{"formula": "tetragonal BaCu9Ge4", "sg": "I4/mcm, #140", "xc": "r²SCAN", "avg. Bader vol. (Ba) [Å3]": 23.4, "avg. Bader vol. (Cu) [Å3]": 12.7, "avg. Bader vol. (Ge) [Å3]": 16.9}
{"formula": "Mn2Al", "sg": "I4/mmm", "xc": "r²SCAN", "avg. Bader vol. (Mn) [Å3]": 14.5, "avg. Bader vol. (Al) [Å3]": 11.6}
{"formula": "Al5P3Se3", "sg": "Pmm2", "xc": "r²SCAN", "avg. Bader vol. (Al) [Å3]": 6.4, "avg. Bader vol. (P) [Å3]": 35.1, "avg. Bader vol. (Se) [Å3]": 36.9}
{"formula": "monoclinic C2H4O", "sg": "P21/c, #14", "xc": "r²SCAN+rVV10", "avg. Bader vol. (C) [Å3]": 9.4, "avg. Bader vol. (H) [Å3]": 6.1, "avg. Bader vol. (O) [Å3]": 14.3}
{"formula": "cubic N4Ti3W", "sg": "Pm-3m, #221", "xc": "r²SCAN", "avg. Bader vol. (Ti) [Å3]": 7.7, "avg. Bader vol. (W) [Å3]": 11.1, "avg. Bader vol. (N) [Å3]": 10.7}
{"formula": "Rb3TbY2S6", "sg": "C2/m", "xc": "r²SCAN+rVV10", "avg. Bader vol. (Rb) [Å3]": 27.1, "avg. Bader vol. (Tb) [Å3]": 16.3, "avg. Bader vol. (Y) [Å3]": 14.6, "avg. Bader vol. (S) [Å3]": 32.9}
{"formula": "Ru3GaGe2", "sg": "P4/mmm", "xc": "r²SCAN", "avg. Bader vol. (Ru) [Å3]": 15.5, "avg. Bader vol. (Ga) [Å3]": 11.0, "avg. Bader vol. (Ge) [Å3]": 11.9}
{"formula": "orthorhombic ordered Ba0.5Sr0.5Au5", "sg": "Pmmm, #47", "xc": "r²SCAN", "avg. Bader vol. (Ba) [Å3]": 25.0, "avg. Bader vol. (Sr) [Å3]": 19.1, "avg. Bader vol. (Au) [Å3]": 21.7}
{"formula": "Cs2UO2(P2O7)", "sg": "Pmmn", "xc": "r²SCAN", "avg. Bader vol. (Cs) [Å3]": 36.8, "avg. Bader vol. (U) [Å3]": 15.1, "avg. Bader vol. (P) [Å3]": 3.0, "avg. Bader vol. (O) [Å3]": 17.4}
{"formula": "monoclinic Ca2InMoO6", "sg": "P21/c, #14", "xc": "r²SCAN+U", "avg. Bader vol. (Ca) [Å3]": 11.6, "avg. Bader vol. (In) [Å3]": 11.4, "avg. Bader vol. (Mo) [Å3]": 9.2, "avg. Bader vol. (O) [Å3]": 13.3}
{"formula": "rhombohedral HfK3S8Sc3", "sg": "R-3m, #166", "xc": "r²SCAN", "avg. Bader vol. (K) [Å3]": 21.1, "avg. Bader vol. (Sc) [Å3]": 10.2, "avg. Bader vol. (Hf) [Å3]": 12.3, "avg. Bader vol. (S) [Å3]": 31.2}
{"formula": "cubic F12NaNi3Rb4", "sg": "Im-3m, #229", "xc": "r²SCAN+U", "avg. Bader vol. (Rb) [Å3]": 21.8, "avg. Bader vol. (Na) [Å3]": 7.5, "avg. Bader vol. (Ni) [Å3]": 8.3, "avg. Bader vol. (F) [Å3]": 13.3}
{"formula": "Ca2SBr2", "sg": "R-3m", "xc": "r²SCAN+rVV10", "avg. Bader vol. (Ca) [Å3]": 13.4, "avg. Bader vol. (S) [Å3]": 33.6, "avg. Bader vol. (Br) [Å3]": 39.7}
{"formula": "SrFeN3", "sg": "Cmcm", "xc": "r²SCAN", "avg. Bader vol. (Sr) [Å3]": 17.6, "avg. Bader vol. (Fe) [Å3]": 9.9, "avg. Bader vol. (N) [Å3]": 13.8}
{"formula": "trigonal Rh3Sn2", "sg": "P-3m1, #164", "xc": "r²SCAN", "avg. Bader vol. (Rh) [Å3]": 19.1, "avg. Bader vol. (Sn) [Å3]": 15.9}
{"formula": "cubic F12Li3Mg4Tl", "sg": "Im-3, #204", "xc": "r²SCAN", "avg. Bader vol. (Li) [Å3]": 3.4, "avg. Bader vol. (Tl) [Å3]": 20.4, "avg. Bader vol. (Mg) [Å3]": 4.5, "avg. Bader vol. (F) [Å3]": 14.0}
{"formula": "monoclinic F5OSn2", "sg": "C2/m, #12", "xc": "r²SCAN", "avg. Bader vol. (Sn) [Å3]": 11.9, "avg. Bader vol. (O) [Å3]": 14.0, "avg. Bader vol. (F) [Å3]": 15.2}
{"formula": "NaCuS2", "sg": "Pnnm", "xc": "r²SCAN", "avg. Bader vol. (Na) [Å3]": 9.3, "avg. Bader vol. (Cu) [Å3]": 12.4, "avg. Bader vol. (S) [Å3]": 28.5}
{"formula": "C16H14IN3O2", "sg": "P1", "xc": "r²SCAN+rVV10", "avg. Bader vol. (C) [Å3]": 10.1, "avg. Bader vol. (H) [Å3]": 6.4, "avg. Bader vol. (O) [Å3]": 13.2, "avg. Bader vol. (N) [Å3]": 13.1, "avg. Bader vol. (I) [Å3]": 45.3}
{"formula": "tetragonal GdRbTe4", "sg": "P4/nbm, #125", "xc": "r²SCAN+rVV10", "avg. Bader vol. (Rb) [Å3]": 29.8, "avg. Bader vol. (Gd) [Å3]": 18.6, "avg. Bader vol. (Te) [Å3]": 40.9}
{"formula": "rhombohedral C27H34N6RuSi3", "sg": "R3, #146", "xc": "r²SCAN+rVV10", "avg. Bader vol. (N) [Å3]": 12.9, "avg. Bader vol. (H) [Å3]": 7.2, "avg. Bader vol. (Ru) [Å3]": 17.7, "avg. Bader vol. (Si) [Å3]": 7.1, "avg. Bader vol. (C) [Å3]": 11.4}
{"formula": "monoclinic KMo5O13", "sg": "P21, #4", "xc": "r²SCAN+U", "avg. Bader vol. (K) [Å3]": 20.4, "avg. Bader vol. (Mo) [Å3]": 9.6, "avg. Bader vol. (O) [Å3]": 13.7}
{"formula": "orthorhombic In2SrZn", "sg": "Cmcm, #63", "xc": "r²SCAN", "avg. Bader vol. (Sr) [Å3]": 21.1, "avg. Bader vol. (Zn) [Å3]": 22.3, "avg. Bader vol. (In) [Å3]": 31.4}
{"formula": "monoclinic BiSn3Te6", "sg": "P21/m, #11", "xc": "r²SCAN+rVV10", "avg. Bader vol. (Bi) [Å3]": 26.8, "avg. Bader vol. (Sn) [Å3]": 23.3, "avg. Bader vol. (Te) [Å3]": 40.7}
{"formula": "monoclinic Ga5Pd", "sg": "P21/m, #11", "xc": "r²SCAN", "avg. Bader vol. (Pd) [Å3]": 19.2, "avg. Bader vol. (Ga) [Å3]": 17.5}
{"formula": "Rb3TbHo2O6", "sg": "C2/m", "xc": "r²SCAN", "avg. Bader vol. (Rb) [Å3]": 22.8, "avg. Bader vol. (Tb) [Å3]": 14.3, "avg. Bader vol. (Ho) [Å3]": 13.5, "avg. Bader vol. (O) [Å3]": 15.7}
{"formula": "tetragonal ordered NiGa0.75Al0.25", "sg": "P4/mmm, #123", "xc": "r²SCAN", "avg. Bader vol. (Ni) [Å3]": 13.4, "avg. Bader vol. (Ga) [Å3]": 11.9, "avg. Bader vol. (Al) [Å3]": 5.7}
{"formula": "tetragonal AlMgSc2", "sg": "P4/mmm, #123", "xc": "r²SCAN", "avg. Bader vol. (Sc) [Å3]": 14.7, "avg. Bader vol. (Mg) [Å3]": 10.1, "avg. Bader vol. (Al) [Å3]": 38.4}
{"formula": "orthorhombic Ba2CoF6", "sg": "Cmce, #64", "xc": "r²SCAN+U", "avg. Bader vol. (Ba) [Å3]": 23.4, "avg. Bader vol. (Co) [Å3]": 9.3, "avg. Bader vol. (F) [Å3]": 15.7}
{"formula": "NaCl-type erbium monosulfide", "xc": "r²SCAN", "avg. Bader vol. (Er) [Å3]": 15.3, "avg. Bader vol. (S) [Å3]": 25.0}
{"formula": "MgRh2Al3", "sg": "Cmcm", "xc": "r²SCAN", "avg. Bader vol. (Mg) [Å3]": 7.2, "avg. Bader vol. (Rh) [Å3]": 34.1, "avg. Bader vol. (Al) [Å3]": 9.6}
{"formula": "monoclinic C9H24Al2N2", "sg": "P2/c, #13", "xc": "r²SCAN+rVV10", "avg. Bader vol. (N) [Å3]": 9.4, "avg. Bader vol. (H) [Å3]": 6.9, "avg. Bader vol. (Al) [Å3]": 5.0, "avg. Bader vol. (C) [Å3]": 12.4}